Simulation summary

We ran PBE+D3(BJ) on a sheet of Mo2S3Se [Pm] (1 layer) and found that its mean nearest-neighbour distance is 2.421 Å, its separation of the outermost nuclei along the surface normal is 3.540 Å, its cell parameter a is 3.184 Å and its b is 11.01 Å.
When InGa5Al2P6Sb2 [Pm] is calculated with MACE-MPA-0+D3(BJ) (machine-learned potential), the atomic volume is 22.6 A^3/atom.
When the wurtzite cadmium telluride(10-10) surface [P63mc] (4.0 Å thick) is calculated with RPBE+D3 (remark: doubtful: it includes the strain energy of another functional's geometry), the surface energy per unit area is 0.26 J m⁻².
When parascandolaite (potassium magnesium fluoride) is calculated with DFT (PBEsol), the average electron effective mass is 0.51 m₀.